DFT results

wurtzite GaN (P6$_3$mc), manganese–vacancy defect pair (MnGa–VN), charge +1, spin 2, about Cs symmetry, nucleus: Ga with 4 N at 1.93 to 1.95 Å, 3.23 Å from the atom with the most spin, mean of 2 alike
functional: HSE
⁶⁹Ga quadrupole coupling constant: -4.04 MHz
EFG asymmetry (V$_{xx}$ − V$_{yy}$)/V$_{zz}$: 0.52
local spin population from Voronoi analysis: 0.013 electrons
N$_s$↑ − N$_s$↓ in the atom's PAW sphere: 0.004 electrons
net p-electron spin within the atom's projector augmented-wave sphere: 0.007 electrons
atomic d spin population ρ$_d$ (PAW sphere): 0.003 electrons